Computed values

Crystal; Symmetry; Case; Theory; Remark; Result
PtGaTaTe5; C2/m, no. 12; -; r²SCAN+rVV10; -; volume per atom 29.1 Å³ per atom
dinickel phosphide; P-62m, no. 189; -; r²SCAN; -; "shear modulus 43 GPa; Young's modulus 120 GPa"
Cr8B; P-4m2; -; r²SCAN; -; formation energy per atom -0.09 eV per atom
Fe3CoAl4; P4/mmm, no. 123; -; r²SCAN; -; bulk modulus 145 GPa
Sc6InGaB2; Fm-3m, no. 225; -; r²SCAN; -; bulk modulus 83 GPa
MnCuZnP2; Pmc21, no. 26; -; r²SCAN+rVV10; -; formation energy per atom -0.23 eV per atom
Cs2NiAs2; P21/c, no. 14; -; r²SCAN; -; "largest atom-resolved magnetic moment 0.02 μB; saturation magnetization 0.02 T"
SnGeSiS6; P-1, no. 2; -; r²SCAN+rVV10; -; formation energy per atom -0.48 eV per atom
CrMn4C3; Cmcm, no. 63; -; GGA-PBEsol; -; bulk modulus 213 GPa
Ir2AsP3; P21; -; r²SCAN+rVV10; -; volume per atom 15.7 Å³ per atom
Zr5O2N4I4; P-3m1, no. 164; -; HSE; -; "calculated direct gap E_g^dir 2.72 eV; calculated energy gap including spin-orbit interaction 1.04 eV"
KAl2TaO6; Pna21, no. 33; treated as non-magnetic; r²SCAN; -; formation energy per atom -3.05 eV per atom
Na4CdO3; I-4m2, no. 119; -; HSE; -; "calculated direct gap E_g^dir 2.57 eV; calculated energy gap including spin-orbit interaction 2.57 eV"
(0001)-oriented NiAl2SiO6 surface; R3, no. 146; -; r²SCAN; -; surface energy σ 1.75 J m⁻²
NaCu2ScF8; I422, no. 97; -; r²SCAN+U; -; "largest atom-resolved magnetic moment 0.80 μB; saturation magnetization 0.00 T; energy by which FM order is favored over the best competing order -1 meV per magnetic atom"
Zn3ZrS5; P3m1, no. 156; -; r²SCAN+rVV10; -; net magnetization 0.00 μ_B/atom
BaHgIn2Te4; P4/nbm, no. 125; -; r²SCAN+rVV10; -; bulk modulus 27 GPa
CrRh3O6; P21/c; -; r²SCAN+U; -; net magnetization 0.00 μ_B/atom
GdSbO3; Pnma, no. 62; -; r²SCAN; -; net magnetization 0.00 μ_B/atom
Ni2HfZrS6; P3m1; -; r²SCAN+rVV10; -; net magnetization 0.05 μ_B/atom
Mg3GaN3; C2/m; -; r²SCAN; -; "theoretical density 3.61 g cm⁻³; formation energy ΔE_cp relative to the most competing phases 13 meV atom⁻¹; cohesive energy E_c 4.02 eV per atom"
(01-15)-oriented LaCuRe2O6 surface; R32, no. 155; -; r²SCAN; may be polar; surface energy σ 1.05 J m⁻²
Lu2ZrO5; P-1, no. 2; treated as non-magnetic; r²SCAN; -; volume per atom 13.0 Å³ per atom
Fe21Ti9O40; P1; -; r²SCAN+U; -; "shear modulus 58 GPa; Young's modulus 156 GPa"
Al6ON3; P1; -; r²SCAN; -; volume per atom 12.3 Å³ per atom
ZrNb2Fe5; R3m, no. 160; -; r²SCAN; -; "shear modulus 80 GPa; Young's modulus 204 GPa"
MgSe; Pm-3n; -; r²SCAN+rVV10; -; volume per atom 32.2 Å³ per atom
Sr2CrOsO6; P4/nnc, no. 126; -; r²SCAN+U; -; weak ferromagnetic magnetization μ_0M 16.4 mT
Y4AgGa3; Imma, no. 74; -; r²SCAN; -; volume per atom 24.2 Å³ per atom
Y2Pt5Bi; P-3m1; -; r²SCAN; -; "shear modulus 27 GPa; Young's modulus 76 GPa"
BaV3NS4; C2/m, no. 12; -; r²SCAN; -; "theoretical density 4.20 g cm⁻³; formation energy ΔE_cp relative to the most competing phases 73 meV atom⁻¹; cohesive energy E_c 5.11 eV per atom; density of states at the Fermi level 0.10 per eV per atom"
Zn5O4; Cm; -; r²SCAN; -; "theoretical density 5.87 g cm⁻³; formation energy ΔE_cp relative to the most competing phases 25 meV atom⁻¹; cohesive energy E_c 3.51 eV per atom; density of states at the Fermi level 0.05 per eV per atom"